Calculated properties

## RbK2Ag3Sb2 (space group R-3m), neutral Rb vacancy, 32-atom cell, from the pure elements
r²SCAN+D3(BJ) results
remark: doubtful: it includes the strain energy of another functional's geometry
ΔEf: 2.5 eV

## PtNi5Al6 (space group P4/mmm), neutral Ni vacancy (site 3 of 3), 48-atom cell, from the pure elements
DFT (PBEsol) results
ΔEf: 1.3 eV

## Ti2Ni9Sb (space group P4/mmm), neutral missing Ni atom (V_Ni) (site 2 of 4), 48-atom simulation cell, with respect to the elemental phases
DFT (r2SCAN) results
ΔEf: 2.1 eV

## CoPtNi2Al4 (space group I4/mmm), neutral missing Al atom (V_Al), 32-atom simulation cell, with respect to the elemental phases
hybrid DFT (HSE06) results
remark: doubtful: it includes the strain energy of another functional's geometry
ΔEf: 2.5 eV

## MgPtPd4 (space group Cmmm), neutral B interstitial defect (B_i), 36-atom simulation cell, with respect to the elemental phases
hybrid DFT (HSE06) results
remark: doubtful: it includes the strain energy of another functional's geometry
ΔEf: -1.5 eV

## Ni4AuGa3 (space group P4/mmm), neutral missing Ni atom (V_Ni), 32-atom simulation cell, with respect to the elemental phases
MACE-MPA-0 (machine-learned potential) results
ΔEf: 0.4 eV

## Hf2Ti3Al2C3 (space group R-3m), neutral missing C atom (V_C) (next to 6 Ti), 40-atom simulation cell, with respect to the elemental phases
vdW-DF2 results
remark: doubtful: it includes the strain energy of another functional's geometry
ΔEf: 3.0 eV

## TaSn4S7Se3 (space group P3m1), neutral S interstitial (S_i), 45-atom simulation cell, with respect to the elemental phases
r²SCAN+D3(BJ) results
ΔEf: 1.5 eV

## Pd3AuSn2Sb6 (space group R-3), neutral antisite Sb on the Sn sublattice (Sb_Sn), 24-atom simulation cell, with respect to the elemental phases
DFT (r2SCAN) results
ΔEf: -0.3 eV

## Mg5CuNi2O8 (space group P4/mmm), neutral missing Mg atom (V_Mg) (site 1 of 2), 32-atom simulation cell, with respect to the elemental phases
DFT (r2SCAN) results
remark: doubtful
ΔEf: 6.1 eV

## La3Ga3Al (space group P-1), neutral missing Al atom (V_Al), 28-atom simulation cell, with respect to the elemental phases
DFT (r2SCAN) results
ΔEf: 1.5 eV

## Ge6SSe4Te (space group P3m1), neutral S-on-Se antisite (site 1 of 4), 36-atom cell, from the pure elements
SevenNet-l3i5 (machine-learned potential) results
ΔEf: 0.0 eV

## Ba2Au3Si (space group Pmm2), neutral missing Ba atom (V_Ba) (next to 8 Au and 4 Si), 24-atom simulation cell, with respect to the elemental phases
DFT (PBEsol) results
ΔEf: 3.3 eV

## MnCo6P4 (space group P-6m2), neutral missing P atom (V_P) (6-fold site), 33-atom simulation cell, with respect to the elemental phases
r²SCAN+rVV10 results
remark: doubtful: it includes the strain energy of another functional's geometry
ΔEf: 2.8 eV

## La9In3O2 (space group P-3m1), neutral missing La atom (V_La) (13-fold site), 28-atom simulation cell, with respect to the elemental phases
DFT (r2SCAN) results
ΔEf: 1.2 eV

## Zr5Pb3P (space group P63/mcm), neutral missing Pb atom (V_Pb), 36-atom simulation cell, with respect to the elemental phases
PET-OMAD-S (machine-learned potential) results
ΔEf: 2.6 eV